## Hg5Te4S (space group R3m), electrons
r2SCAN + spin-orbit coupling results
remark: The undoped crystal's own electrons and holes change the coefficient by 10 μV/K or more up to 10¹⁹ per cm³ at 300 K, up to 10²⁰ at 600 K and up to 10²⁰ at 900 K, and the second set's often at heavier doping and lower temperature too. Those values hang on the gap, and on giving electrons and holes the same relaxation time. r2SCAN usually makes a gap too narrow
S (900 K, doping 1e+18 cm⁻³): -5 μV K⁻¹

## SrCaAu2Bi2 (space group P-3m1)
r2SCAN+rVV10 results
Vzz at the Au nucleus: 29.1 ×10²¹ V/m²
ηQ(Au): 0.00
absolute value of the nuclear quadrupole coupling constant of gold: 385 MHz
position of the highest-frequency peak in the gold NQR spectrum: 192 MHz

## Nb9Ni4Ge (space group I4/mcm)
r2SCAN meta-GGA results
lowest plasmon energy ħω_pl: 19.51 eV
width of the energy range where the principal components of Re ε differ in sign: 0.00 eV

## orthorhombic Ca3Ir (space group No. 62), 193Ir Mössbauer resonance
r2SCAN meta-GGA results
Ir Mössbauer ΔEQ: 1.36 mm/s
Vzz at the Ir nucleus: 8.79 ×10²¹ V/m²
ηQ(Ir): 0.08

## triclinic Hf2ON2 (space group No. 1), Nb-for-Hf substitution (Nb_Hf), Wyckoff site 1a, x = 0.0, y = 0.51, z = 0.5
r2SCAN with HSE06 band edges results
remark: further charges may be stable
emission linewidth at 300 K for hole capture by the 0 charge state: 0.48 eV

## monoclinic Hf3Au2Ga4 (space group No. 12), 197Au Mössbauer resonance
r2SCAN meta-GGA results
Au Mössbauer ΔEQ: 1.14 mm/s
Vzz at the Au nucleus: 10.8 ×10²¹ V/m²
ηQ(Au): 0.11

## monoclinic Ca2LaNbO6 (space group No. 7), W-for-Nb substitution (W_Nb)
r2SCAN with HSE06 band edges results
ZPL for capture of a valence-band hole (initial charge state 0): 4.08 eV

## monoclinic AgMoO2(PO4) (space group No. 14), Nb-for-Mo substitution (Nb_Mo), on the 4e position, fractional coordinates 0.38, 0.6, 0.13
r2SCAN with HSE06 band edges results
unpaired-electron count n_unp at a net charge of +1: 0.00

## Bi2Sn2O7(110) with a Pd3S(001) overlayer
r2SCAN+rVV10 results
potential step due to the interface dipole: 0.49 eV

## Fe4N(100) with a NbP(001) overlayer
r2SCAN+rVV10 results
remark: the work of separation and contact potential missed their lab checks
work of separation: 3.81 J/m2
shortest nearest-neighbor distance across the interface: 2.22 Å
contact potential difference: 0.43 eV

## cubic MnPt6In (space group No. 225)
r2SCAN + spin-orbit coupling results
MAE per unit volume: 1.02 MJ/m³
magnetic anisotropy ΔE: 0.80 meV per magnetic atom

## Ti3O3N2 (space group Cm), Al on Ti's site, site 2a at 0 0 0, in equilibrium with the phases into which the crystal would decompose
r2SCAN with HSE06 band edges results
remark: further charges may be stable
energy of defect formation with the Fermi level at the gap centre: 1.48 eV

## ScGa7N8 (space group Cm), C on N's site, site 2a at 0.69 0 0.0, in the growth that favours it most
r2SCAN with HSE06 band edges results
remark: further charges may be stable
formation energy at the VBM for charge state +3: 1.14 eV

## rhombohedral RbTl2Cu2Br7 (space group No. 155)
HSE06 hybrid DFT results
calculated band-gap energy: 1.35 eV

## monoclinic AgHgS (space group No. 12)
r2SCAN+rVV10 results
Vzz at the Hg nucleus: -66.8 ×10²¹ V/m²
ηQ(Hg): 0.04
absolute value of the nuclear quadrupole coupling constant of mercury: 625 MHz
position of the highest-frequency peak in the mercury NQR spectrum: 313 MHz

## tetragonal Co2PdPt3 (space group No. 123)
r2SCAN + spin-orbit coupling results
mL(Co) with spins along the c direction: 0.097 Bohr magnetons
mL(Pd) with spins along the c direction: 0.023 Bohr magnetons
Co orbital magnetic moment (spin quantization axis along a): 0.062 Bohr magnetons
Pd orbital magnetic moment (spin quantization axis along a): -0.006 Bohr magnetons

## orthorhombic Ba2IrCu (space group No. 38), 193Ir Mössbauer resonance
r2SCAN meta-GGA results
Ir Mössbauer ΔEQ: -3.80 mm/s
Vzz at the Ir nucleus: -23.3 ×10²¹ V/m²
ηQ(Ir): 0.60

## trigonal CoGeRuO6 (space group No. 163)
HSE06 hybrid DFT results
largest unsigned sphere-projected magnetic moment among cobalt sites: 3.21 Bohr magnetons
largest unsigned sphere-projected magnetic moment among ruthenium sites: 1.74 Bohr magnetons

## tetragonal ordered Hf0.5Ti0.5O2 (space group No. 88), Nb-for-Hf substitution (Nb_Hf), in the growth limit that most favours this defect
r2SCAN with HSE06 band edges results
remark: further charges may be stable
energy of defect formation with the Fermi level at the gap centre: -0.50 eV

## tetragonal Sc2Au2Sn (space group No. 127)
r2SCAN meta-GGA results
Vzz at the Au nucleus: -13.1 ×10²¹ V/m²
ηQ(Au): 0.02

## rhombohedral Pd3AuSb8 (space group No. 148), 197Au Mössbauer resonance
r2SCAN meta-GGA results
Au Mössbauer ΔEQ: -0.21 mm/s
Vzz at the Au nucleus: -1.94 ×10²¹ V/m²
ηQ(Au): 0.00

## tetragonal Hf5MoFe4 (space group No. 123)
r2SCAN + spin-orbit coupling results
mL(Mo) with spins along the c direction: 0.002 Bohr magnetons
Mo orbital magnetic moment (spin quantization axis along a): 0.005 Bohr magnetons

## trigonal NiMn2Te6 (space group No. 162)
r2SCAN + spin-orbit coupling results
mL(Ni) with spins along the c direction: 0.003 Bohr magnetons
mL(Te) with spins along the c direction: 0.028 Bohr magnetons
Ni orbital moment for magnetization along [1 −1 0]: 0.003 Bohr magnetons
Mn orbital moment for magnetization along [1 −1 0]: 0.050 Bohr magnetons
Te orbital moment for magnetization along [1 −1 0]: 0.021 Bohr magnetons

## tetragonal BaTiO3(210) with a CaPtO3(010) overlayer
r2SCAN+rVV10 results
work of separation: 1.82 J/m2

## trigonal BiIr2O6 (space group No. 162)
r2SCAN meta-GGA results
absolute value of the nuclear quadrupole coupling constant of iridium: 132 MHz
position of the highest-frequency peak in the iridium NQR spectrum: 66.0 MHz

## Cr2IrAl2B2 (space group Cmmm)
r2SCAN meta-GGA results
absolute value of the nuclear quadrupole coupling constant of iridium: 36.2 MHz
position of the highest-frequency peak in the iridium NQR spectrum: 19.4 MHz

## rhombohedral Y2MnCo (space group No. 160)
r2SCAN + spin-orbit coupling results
mL(Mn) with spins along the c direction: 0.011 Bohr magnetons
mL(Co) with spins along the c direction: 0.005 Bohr magnetons
Mn orbital magnetic moment (spin quantization axis along a): 0.013 Bohr magnetons

## rhombohedral NiCo3As3S5 (space group No. 146)
r2SCAN + spin-orbit coupling results
MAE per unit volume: 0.13 MJ/m³
magnetic anisotropy ΔE: 0.035 meV per magnetic atom

## rhombohedral BaPt2Al (space group No. 166)
r2SCAN meta-GGA results
Vzz at the Pt nucleus: 16.4 ×10²¹ V/m²
ηQ(Pt): 0.00

## triclinic C8H10FeO4 (space group No. 2)
r2SCAN+rVV10 shifted to the HSE06 gap results
589 nm refractive index along an indicatrix axis inclined at 15° to b: 1.61
refractive index (589 nm, 11° from c): 1.63
589 nm refractive index along an indicatrix axis inclined at 36° to a: 1.96

## orthorhombic CrSn2 (space group No. 70)
r2SCAN + spin-orbit coupling results
MAE per unit volume: 0.74 MJ/m³
magnetic anisotropy ΔE: 0.30 meV per magnetic atom

## orthorhombic VNiPt (space group No. 47)
r2SCAN meta-GGA results
elastic tensor component C11: 392 GPa